DFT results

Calculations on a Cl–La defect pair (ClO–LaAl) in corundum (Al2O3) (charge 0, spin 1/2, about C1 symmetry, nucleus: O with 4 Al at 1.86 to 2.09 Å and 1 La at 2.81 Å, 2.81 Å from the atom with the most spin) with DD-PBE0 on HSE06 geometries (remark: this charge is never the stable one) yield a ¹⁷O hyperfine coupling (Axx + Ayy + Azz)/3 of -65.4 MHz, an anisotropic ¹⁷O hyperfine coupling constant b (A∥ = a + 2b) of -4.03 MHz, a nuclear quadrupole coupling constant of ¹⁷O of 1.51 MHz and a N↑ − N↓ in the atom's Voronoi cell of 0.050 electrons.
With r2SCAN on HSE06 geometries, we obtain for Hf-site In (InHf) in o-HfO2 [Pca2_1] (charge +1, spin 1, about C1 symmetry, nucleus: O with 2 Hf at 2.03 to 2.14 Å, 1 O at 2.34 Å and 1 In at 2.44 Å, 2.97 Å from the atom with the most spin) (remark: a lower, rearranged state exists; the electron may be partly the host's own; in a test radical the isotropic part was over 25% off the all-electron value) a ¹⁷O hyperfine coupling (Axx + Ayy + Azz)/3 of -32.9 MHz and an anisotropic ¹⁷O hyperfine coupling constant b (A∥ = a + 2b) of -38.2 MHz.